First-principles data

reaction RuCp2* → Ru(cyclo[CCHCHCHCH])(Cp)* + H* on Ru(0001) precovered with 10.1 O per nm², periodic surface cell of 1.59 square nanometres | harmonic transition-state theory on r2SCAN+rVV10//rev-vdW-DF2 (remark: the same calculation in rev-vdW-DF2 missed its lab check on clean surfaces' barriers; includes a transfer of charge that depends on the cell, and is probably overstated; the barrier may be too low, as DFT didn't follow the whole path; may be too fast, as any rise to the separated fragments isn't counted) | log10 k$_f$(200 °C) in s⁻¹: 13.0 | log10 k$_f$(300 °C) in s⁻¹: 12.9 | log10 k$_f$(400 °C) in s⁻¹: 12.7
the reaction Mo(cyclo[CCHCHCHCHCH])* → Mo* + cyclo[CCHCHCHCHCH]* on Mo(321) precovered with 7.2 C per nm², 1.11 nm² cell | harmonic transition-state theory on optB88-vdW//rev-vdW-DF2 (remark: the same calculation in rev-vdW-DF2 missed its lab check on clean surfaces' barriers; the surface itself rearranges; the layer rearranges into a higher form than its reference, and a lower one may exist; the barrier may be far too high, as the path may not begin at the reactant's lowest pose) | log10 k$_f$(200 °C) in s⁻¹: -0.6 | log10 k$_f$(300 °C) in s⁻¹: 2.0 | log10 k$_f$(400 °C) in s⁻¹: 3.8 | log10 of the reverse rate constant in s⁻¹ at 300 °C, per site at unit coverages: 0.4